{"formula": "adsorbate-free Si0.5Ge0.5(100)-p(2×2) (buckled dimers)", "case": "etch step (*Ge)2(*SiF)GeF → the surface without it + GeF2(g) (GeF2 leaving, with its neighbour's F; once the site has reacted with 1 F2), A_cell = 1.22 nm²", "xc": "r²SCAN+rVV10", "remark": "it's only for a move to another site; one random arrangement of the alloy; other bonds change too; the saddle covers only part of the step; the saddle may be that of another motion", "zero-point correction to the activation barrier [eV]": -0.08}